Within r2SCAN on HSE06 geometries, the Lu(Hf)–Ti(Hf) complex in monoclinic hafnium oxide (charge 0, spin 1/2, about C1 symmetry, nucleus: Hf with 7 O at 2.04 to 2.27 Å, 2.27 Å from the atom with the most spin) (remark: hardly checked against measurements for such a metal; the isotropic part lacks core polarization) is found to have an isotropic ¹⁷⁷Hf hyperfine coupling a of -12.8 MHz and an axial ¹⁷⁷Hf hyperfine coupling b (A∥ = a + 2b) of -0.56 MHz.